DFT results

amorphous InGaZnO4, O atom (bonded to 2 Ga and 2 Zn; 3.62 Å from the defect) at interstitial H (charge -1; as H on metal; nearest metals Zn at 1.7 Å, In at 2.1 Å, Zn at 2.9 Å, Ga at 3.0 Å and In at 3.2 Å) by LAK on r2SCAN geometries (remark: such values missed their lab check; a learned potential made the glass; usually not the lowest form at this charge; includes a lasting rearrangement of the glass) => ¹⁷O quadrupole coupling C_Q (eQV_zz/h) 2.39 MHz